Calculated properties

N12 predicts that YZnSi in I41md has a density of states within about 0.2 eV of the Fermi level of 0.427 states/eV per atom.
HSE12s predicts that Sc3Cu2Zn3 in No. 189 (constrained to the Sc3Pd2Zn3 lattice) has a density of states within about 0.2 eV of the Fermi level of 0.700 states/eV per atom.
DFT (PBEsol) gives ZnGa in No. 166 a density of states within about 0.2 eV of the Fermi level of 0.272 states/eV per atom, a mean Fermi velocity of 14.93 10⁵ m/s, a Drude plasma energy (mean over directions) of 10.64 eV, a Drude plasma energy (in the basal plane) of 11.54 eV, a Drude plasma energy (along c) of 8.571 eV and a resistivity times mean free path, ρλ (mean over directions) of 7.031 10⁻¹⁶ Ω m².
OFR2 predicts that CaMgAu2In2 in No. 164 (constrained to the SrMgAu2In2 lattice) has a density of states within about 0.2 eV of the Fermi level of 0.371 states/eV per atom.
r2SCAN+D3(BJ) predicts that Zr2TiNb6 in Fmmm (at 9 GPa) has a density of states within about 0.2 eV of the Fermi level of 1.454 states/eV per atom.
SOGGA11 gives Ti2IrNi3 in R-3m a density of states within about 0.2 eV of the Fermi level of 1.369 states/eV per atom.
r2SCAN meta-GGA predicts that Sc4PAs3 in Cmmm has a density of states within about 0.2 eV of the Fermi level of 0.107 states/eV per atom.
HSEsol gives In4N3As in No. 25 a density of states within about 0.2 eV of the Fermi level of 0.071 states/eV per atom.
DFT (PBEsol) gives CuAl2-type Ta2Ni ((001) plane strained biaxially by +1.5%) a density of states within about 0.2 eV of the Fermi level of 0.974 states/eV per atom, an energy relative to the unstrained cell of 9.190 meV/atom and a mean in-plane stress, positive in tension of 6.300 GPa.
r2SCAN meta-GGA predicts that Mo2IrSi3 in No. 123 ((110) plane strained biaxially by +2%) has a density of states within about 0.2 eV of the Fermi level of 0.618 states/eV per atom, an energy relative to the unstrained cell of 10.26 meV/atom and a mean in-plane stress, positive in tension of 5.580 GPa.
vdW-DF3-opt1 gives CaNi3Al2 in No. 191 (at 4 GPa) (remark: doubtful) a density of states within about 0.2 eV of the Fermi level of 0.382 states/eV per atom.
DFT (PBEsol) predicts that ordered Al0.5In0.5Sc in No. 63 (constrained to the MgSc2In lattice) has a density of states within about 0.2 eV of the Fermi level of 0.630 states/eV per atom.
r2SCAN+SOC gives MgSc2Au in No. 225 a density of states within about 0.2 eV of the Fermi level of 0.642 states/eV per atom and a mean Fermi velocity of 3.808 10⁵ m/s.
DFT-LDA gives Zr2PtPdSi2 in No. 187 a density of states within about 0.2 eV of the Fermi level of 0.768 states/eV per atom.
DFT (PBEsol) predicts that Al4N3As in No. 25 has a density of states within about 0.2 eV of the Fermi level of 0.103 states/eV per atom.
WC gives Nb2VRh in No. 123 ((001) plane strained biaxially by +3%) a density of states within about 0.2 eV of the Fermi level of 0.941 states/eV per atom, a mean Fermi velocity of 2.954 10⁵ m/s, an energy relative to the unstrained cell of 24.87 meV/atom and a mean in-plane stress, positive in tension of 8.463 GPa.